First-principles data

compound, symmetry, case, theory, static refractive index in the independent-particle approximation, zero-frequency birefringence at the independent-particle level, expt.
PbS₃Zr, Pnma, "gap: HSE06, wavelength: 589, thickness: 500", "r2SCAN with independent particles and HSE06's gap, at long wavelengths", 3.17, 0.025, -
Zn2SiO4, I-42d, "gap: HSE06, wavelength: 589, thickness: 500", "r2SCAN with independent particles and HSE06's gap, at long wavelengths", 1.73, 0.015, "Zn2SiO4 (rhombohedral, R-3): size of the birefringence 0.02; Zn2SiO4 (willemite): refractive index 1.691 (natural mineral)"
Ni₂S₃Tl, R3̄m, "gap: HSE06, wavelength: 589, thickness: 500", "r2SCAN+rVV10 with independent particles and HSE06's gap, at long wavelengths", 3.78, 0.419, -
lead molybdenum oxide, I4₁/amd, "gap: own, wavelength: 589, thickness: 500", "r2SCAN with independent particles and r2SCAN's gap, at long wavelengths", 2.19, 0.183, "PbMoO4 (scheelite type, I41/a): refractive index 2.38 (single crystal, at 633 nm); PbMoO4 (wulfenite, I41/a): size of the birefringence 0.121 (at 589 nm)"